Computed values

## ordered CdSe0.25Te0.75 in Cm
r²SCAN results
shortest distance from Cd to another atom: 2.688 Å